ScZr3N4 [Pm-3m] was studied in r2SCAN, where its formation energy from the elements equals -2.02 eV per atom.
Sc2W3Si4 [Pnma] was studied in r2SCAN, where its formation energy from the elements equals -0.60 eV per atom.
Within r2SCAN+U, Mn13Ga4Ge2Sb2O28 [C2/m] is found to have a formation energy from the elements of -2.04 eV per atom.
Within r2SCAN+rVV10, In3SbS2 [Cmc21] is found to have a formation energy from the elements of -0.36 eV per atom.
Within r2SCAN, Zn2BeO3 [Cmc21] is found to have a formation energy from the elements of -2.06 eV per atom.
KPb2(CO3)2F [P63/mmc] was studied in r2SCAN+rVV10, where its formation energy from the elements equals -1.80 eV per atom.
MgInGaS4 [I-4] was studied in r2SCAN+rVV10, where its formation energy from the elements equals -1.03 eV per atom.
Zr5AlPb3 [P63/mcm] was studied in r2SCAN, where its formation energy from the elements equals -0.45 eV per atom.
Within HSEsol, K16LuBi7Cl40 [Cm] is found to have a formation energy from the elements of -1.72 eV per atom.
double perovskite Ca2AlTaO6 was studied in HSE06, where its formation energy from the elements equals -3.17 eV per atom.
Within r2SCAN, Ag2MnF6 [P-3m1] is found to have a formation energy from the elements of -2.06 eV per atom.
ZnSc2O4 spinel was studied in r2SCAN, where its formation energy from the elements equals -3.18 eV per atom.